Calculated properties

MoO2 (R3m) by r2SCAN+U+rVV10 -> phonon cutoff frequency 762 cm⁻¹, highest zone-center longitudinal optical phonon frequency 755 cm⁻¹, average phonon frequency ⟨ω⟩ 450 cm⁻¹, ΘD from the first moment of the phonon DOS 863 K, widest phononic band gap 73 cm⁻¹, ZPE 83.7 meV/atom
La₂BiCuS₅ (Pnma, orthorhombic) by r²SCAN -> phonon cutoff frequency 323 cm⁻¹, average phonon frequency ⟨ω⟩ 163 cm⁻¹, ΘD from the first moment of the phonon DOS 313 K, widest phononic band gap 0 cm⁻¹, ZPE 30.3 meV/atom, specific heat at constant volume at 298 K 0.297 kJ/(kg K)